Compound	Space group	Case	Method	Result
Ti-alloyed polar Pca2₁ HfO2 with Ti on 6.25% of cation sites	-	polar-phase (111) in-plane lattice, ε∥ = -1%, this phase in its lowest-energy epitaxial orientation, single quasirandom Hf30Ti2O64 supercell	r2SCAN+rVV10	mean net Bader charge of Ti 2.36 e; mean net Bader charge of Hf 2.73 e; mean net Bader charge of O -1.35 e
Ti-alloyed polar Pca2₁ Hf0.5Zr0.5O2 with Ti on 6.25% of cation sites	-	polar-phase (111) in-plane lattice, ε∥ = +1%, this phase in its lowest-energy epitaxial orientation, single quasirandom Hf15Zr15Ti2O64 supercell	r2SCAN+rVV10	mean net Bader charge of Ti 2.36 e; mean net Bader charge of Hf 2.73 e; mean net Bader charge of Zr 2.69 e; mean net Bader charge of O -1.34 e
Ti-alloyed polar Pca2₁ ZrO2 with Ti on 6.25% of cation sites	-	(001) film, +2% epitaxial strain, one Zr30Ti2O64 SQS supercell	r2SCAN+rVV10	mean net Bader charge of Ti 2.35 e; mean net Bader charge of Zr 2.69 e; mean net Bader charge of O -1.34 e
titanium-doped ZrO2, monoclinic P21/c polymorph, 9.38% cation-site doping	-	stress-free, Zr29Ti3O64 SQS supercell, one configuration	r2SCAN+rVV10	mean net Bader charge of Ti 2.35 e; mean net Bader charge of Zr 2.68 e; mean net Bader charge of O -1.33 e
Pbcn-phase HfO2 with Ti substituting 18.8% of the cations	-	stress-free, Hf26Ti6O64 SQS supercell, one configuration	r2SCAN+rVV10	mean net Bader charge of Ti 2.38 e; mean net Bader charge of Hf 2.74 e; mean net Bader charge of O -1.33 e
antipolar orthorhombic (Pbca) ZrO2 with Ti on 12.5% of the cation sites	-	stress-free, one quasi-random Zr28Ti4O64 cell	r2SCAN+rVV10	mean net Bader charge of Ti 2.36 e; mean net Bader charge of Zr 2.69 e; mean net Bader charge of O -1.32 e
Ti-doped antipolar orthorhombic Pbca HfO2 with 37.5% of the cation sites occupied by Ti	-	stress-free, Hf20Ti12O64 SQS supercell, one configuration	r2SCAN+rVV10	mean net Bader charge of Ti 2.35 e; mean net Bader charge of Hf 2.72 e; mean net Bader charge of O -1.29 e
Ti-doped antipolar orthorhombic Pbca Hf0.5Zr0.5O2 with 9.38% of the cation sites occupied by Ti	-	stress-free, Zr15Hf14Ti3O64 SQS supercell, one configuration	r2SCAN+rVV10	mean net Bader charge of Ti 2.36 e; mean net Bader charge of Hf 2.73 e; mean net Bader charge of Zr 2.69 e; mean net Bader charge of O -1.34 e
cubic titanium carbide (TiC)	Fm-3m, no. 225	-	DFT-r2SCAN	mean Bader charge on titanium 1.79 e; mean Bader charge on carbon -1.79 e